unsupported 6-cation-layer (111) slab cleaved from ferroelectric o-HfO₂ (Pca21), c as the polar axis, per 1×2 cell of area 90 Å²: 2 La replacing Hf in the innermost layers, 1 O missing, negative surface decorated with 2 H⁺ and positive surface with as many OH⁻ by r2SCAN+rVV10 (remark: not checked against measurements) → average effective coordination number of La 7.6, mean La–ligand bond length 2.447 angstrom, ⟨q_Bader⟩ of La 2.13 e, closest La···La contact distance 3.50 angstrom, nearest oxygen vacancy–lanthanum distance 1.88 angstrom, mean change in the vectors of bonds distant from the dopant sites 0.08 angstrom
a-Si₂N₂O whose surface holds 1.7 NH₂, 3.4 OH and 3.4 NH per nm², Hf atom (bonded to 4 Br, and to 2 N of the surface) of intact adsorbed HfBr4, at a coverage of 0.85/nm² by r2SCAN ΔSCF on r2SCAN+rVV10 geometries (remark: its lab check passed, but had no case like this; one small patch, and a learned potential made the glass; the surface is metastable, as it has a lower form; its calibration, in a metal, may not carry over; less sure for a transition metal in a compound) → Hf 4f7/2 core ionization energy (relative to the vacuum level of the surface with no adsorbate, calibrated using one experimental peak) 22.12 eV
AlN(10-10), with one NH2 on each top Al and one H on each top N, N atom (bonded to 2 C and Hf; accepting an H bond from N; one of 3 alike) of intact adsorbed Hf(NMe2)4, coverage 1.08 per nm² by PBEsol ΔSCF on r2SCAN+rVV10 geometries (remark: its lab check passed, but had no case like this) → N 1s core ionization energy (relative to the vacuum level of the surface with no adsorbate, calibrated using one experimental peak) 401.65 eV, XPS chemical shift of N 1s from the substrate component 0.71 eV
reaction HI* → H* + I* on Ru(0001) precovered with 0.6 cymene per nm², 1.59 nm² cell, cymene: p-cymene by harmonic transition-state theory on rev-vdW-DF2 (remark: this method missed its lab check on clean surfaces' barriers; an adsorbed state may be short-lived; the path may rise further; only an estimate, as no saddle converged) → log10(k_f/s⁻¹) at 200 °C 10.3, log10(k_f/s⁻¹) at 300 °C 10.7, log10(k_f/s⁻¹) at 400 °C 11.1